Calculated properties

*SiI3 → *SiI2 + *I over Cu(111); rev-vdW-DF2 (remark: not checked against measurements); ΔE_rxn (species adsorbed separately): -0.37 eV
clean TiC(100) surface, reaction BuSH → SBu* + H* (by S-H scission; BuSH = butanethiol), 1.21 nm² of surface per supercell; RPBE//r2SCAN+rVV10 (remark: not checked against measurements); ΔE, separated reactants → adsorbed products, annealed surface: -0.27 eV
reaction MoO(Cp)* → MoO* + (Cp)* on Mo(110); r2SCAN+rVV10//rev-vdW-DF2 (remark: this method puts whole depositions too far uphill); ΔE_rxn (species adsorbed separately): 0.33 eV
otherwise clean Si(001)-2x1 strained in plane by −1.5%, reaction PH2* → PH* + H* (decomposition of an adsorbed fragment; the group's H moves to a surface Si atom that is two bonds from its site, and its P atom bonds to a surface Si atom that is two bonds from its site) at the two atoms of one dimer (Si-PH2 and Si-H), slab model with a 2.29 nm² lateral cell; rev-vdW-DF2//r2SCAN+rVV10 (remark: not checked against measurements; a bare dimer is flat rather than buckled in some state); E_rxn: -0.11 eV; reaction energy for forming the product at the most favorable site found: -0.59 eV